{"compound": "NaYCu2P2", "space_group": "P-3m1, trigonal", "method": "DFT (r2SCAN)", "net spin moment [μB per atom]": 0.00}
{"compound": "Sr7Ti9P4O16", "space_group": "Amm2", "method": "DFT (r2SCAN)", "crystallographic density D_x [g/cm³]": 4.66, "formation energy with respect to competing phases [meV atom⁻¹]": 27, "E_coh per atom [eV/atom]": 6.03, "total density of states (TDOS) at E_F [per eV per atom]": 0.27}
{"compound": "RbK2CuSi4", "space_group": "Ama2, orthorhombic", "method": "DFT (r2SCAN)", "crystallographic density D_x [g/cm³]": 2.38, "formation energy with respect to competing phases [meV atom⁻¹]": 20, "E_coh per atom [eV/atom]": 3.22}
{"compound": "BaPd3Be2", "space_group": "P6/mmm, hexagonal", "method": "DFT (r2SCAN)", "computed band gap [eV]": 0.00}
{"compound": "Ba2SeCl2", "space_group": "I4/mmm, tetragonal", "method": "r²SCAN+rVV10", "formation energy per atom [eV/atom]": -2.62}
{"compound": "Nb3ReOs2", "space_group": "P-3m1, trigonal", "system": "spin-restricted", "method": "DFT (r2SCAN)", "crystallographic density D_x [g/cm³]": 14.57, "E_coh per atom [eV/atom]": 7.43, "total density of states (TDOS) at E_F [per eV per atom]": 0.776}
{"compound": "CuGa5Ti2O12", "space_group": "Pbam", "method": "hybrid DFT (HSE06)", "computed band gap [eV]": 2.14}
{"compound": "KNa2Ag3P2", "space_group": "R-3m", "method": "DFT (r2SCAN)", "optical permittivity ε_opt": 9.09, "frequency of the lowest Γ-point optical mode [cm-1]": 53, "frequency of the highest optical mode at the Γ point (LO–TO splitting included) [cm-1]": 351, "mean polar phonon frequency [cm-1]": 96}